Computed values

## a-SiO2 (4.1 OH/nm²), MoOCl4 adsorbed on a full inhibitor layer of trimethoxy(propyl)silane (bound by Si(nPr)(OMe)3 + H* → SiC5H13O2* + CH4O; 2.8 per nm²), less one molecule per cell,, 1.45 nm² cell
r2SCAN+rVV10 results
remark: one patch of a glass that a learned potential made; the slab has a lower form
shortest Mo–O distance between the molecule and the surface (Mo in the molecule, O in the surface): 2.70 angstrom
Δz of the precursor's Mo from the undisturbed layer's top heavy atom, positive above it: -2.1 angstrom
net molecular charge in the adsorbed state (Bader partitioning): -0.04 e